compound & symmetry & case & lab value & theory & remark & result \\
\hline
In7Bi & P-6m2 & Pb substituting for In (site 3 of 3), 14.3% Pb & - & PBE+D3 & doubtful: the k-mesh, or the interpolation on it, may be too coarse & average DOS within approximately ±0.4 eV of the Fermi level 0.500 states/eV per atom \\
LaNiBN & P4/nmm & (001) surface, 7.5 Å film & - & r2SCAN & - & average DOS within approximately ±0.2 eV of the Fermi level 0.593 states/eV per atom \\
half-Heusler ZnLiP & - & magnesium dopant on a lithium site (MgLi), 1/16 substitution & - & r2SCAN & - & lattice constant a 5.725 Å; mean distance between the dopant and its 4 nearest neighbours 2.500 Å; atomic volume change ΔΩ/Ω$_{0}$ 1.129 % \\
Sn$_{2}$GeSiO$_{8}$ & P2/m & - & - & PBE & - & polycrystalline transverse sound velocity 4.244 km s⁻¹; elastic Debye temperature θ$_{D}$ 639.0 K \\
TiNbCN & I$\bar{4}$m2 & - & - & MACE-MPA-0 (machine-learned potential) & - & ΔH$_{f}$ -1.1 eV/atom \\
Sr$_{2}$H$_{2}$ClBr & P4mm & neutral bromine-on-chlorine antisite defect (BrCl), supercell of 24 atoms & - & PBEsol & - & average outward movement of the atoms coordinating the defect site 0.013 Å; displacement d$_{max}$ of the most displaced host atom 0.037 Å \\
orthorhombic TiCaO$_{3}$ & Pnma & (001) surface plane, 5.3 Å thick & - & rigid-ion Morse (force field) & doubtful & surface energy σ 1.5 J/m2 \\
CsSbO$_{3}$ & Pm$\bar{3}$m & tin dopant on an antimony site (SnSb), 25% Sn doping & - & r2SCAN & - & lattice constant a 4.153 Å; mean distance between the dopant and its 6 nearest neighbours 2.145 Å; atomic volume change ΔΩ/Ω$_{0}$ 1.435 % \\
SnMo$_{6}$S$_{8}$ Chevrel phase & - & neutral hydrogen interstitial (H$_{\mathrm{i}}$), pure-element reservoirs, 30-atom supercell & - & r2SCAN & doubtful: it includes the strain energy of another functional's geometry & E$_{form}$ 0.4 eV \\
bcc Fe & Im-3m & - & ordered moment = 2.2 μB (bcc, for Fe, 0 K, neutron diffraction) & LAK & - & average DOS within approximately ±0.4 eV of the Fermi level 0.720 states/eV per atom; spin polarisation of the electronic states near the Fermi level -68.41 %; maximum spin magnetic moment on a single atom 2.901 μ_B \\
Nb$_{2}$ScLaO$_{8}$ & I$\bar{4}$ & neutral copper interstitial (Cu$_{\mathrm{i}}$), supercell of 24 atoms & - & PBEsol & - & net spin magnetization integrated over the cell 0.951 μ_B; maximum spin magnetic moment on a single atom 0.193 μ_B \\
Sn$_{3}$SSe$_{5}$ & - & 2D form & - & r2SCAN & doubtful & electron effective mass 0.33 m_0 \\
CoAl2O4 & Fd-3m & neutral Al-on-Co antisite, 28-atom cell & - & LDA & doubtful: the moment doesn't fit the electron count, so bands are partly filled on this k-mesh & net spin magnetization integrated over the cell 2.768 μ_B; maximum spin magnetic moment on a single atom 2.237 μ_B \\
PbTaSe$_{2}$ & P$\bar{6}$m2 & (11$\bar{2}$0) surface plane, 5.2 Å thick & - & PBEsol & - & electron work function 4.5 eV \\
CsBaI3 & Pnma & (010) surface, 5.2 Å film & - & r2SCAN & - & ionization potential (IP) 6.6 eV \\
BiNbLi$_{2}$O$_{6}$ & R$\bar{3}$ & (11$\bar{2}$0) surface plane, 10.4 Å thick & - & PBEsol & - & E$_{vac}$ − E$_{CBM}$ 6.3 eV \\